Cd5S2Te3 in #119 | HSE06 | theoretical direct band gap 1.419 eV
ZrTiNi2Ge4 in P4mm | PBEsol | D(E) averaged from about 0.2 eV below to about 0.2 eV above EF 0.689 states/eV per atom | Voigt–Reuss–Hill shear modulus 76.25 GPa | polycrystalline Young's modulus (Hill) 192.5 GPa | c11 222.7 GPa | c12 87.02 GPa | c13 100.0 GPa
PbHg2ZnTe2S2 in #25 | SCAN (remark: doubtful: it includes the strain energy of another functional's geometry) | ΔH_mix relative to PbHg2ZnTe4 (Pmm2) and PbHg2ZnS4 (Pmm2) 63.16 meV atom⁻¹
ZrSi4C5 in #156 | SCAN+rVV10 | volume 11.4 Å³/atom
Bi3O4Br in #123 | LAK | onset of the high-absorption region (α ≥ 10/μm) 3.558 eV | spectral reflectance at 589 nm 18.82 % | refractive index at a wavelength of 589 nm 2.533 | k (589 nm) 0.000 | refractive index at a wavelength of 193 nm 2.459 | k (193 nm) 1.710
Zn2GeSiAs4 in I-4 | PBEsol | c13 52.97 GPa | c33 108.4 GPa | c44 55.07 GPa | VRH Poisson's ratio 0.254 | longitudinal wave speed cL in a polycrystal 5.032 km s⁻¹ | polycrystalline shear wave velocity 2.890 km s⁻¹
intermetallic NbTa4 in #139 | r²SCAN | ρ0λ along c 5.165 10⁻¹⁶ Ω m²
Bi2ScO4F in #12 | PBEsol | average electron effective mass 0.39 m₀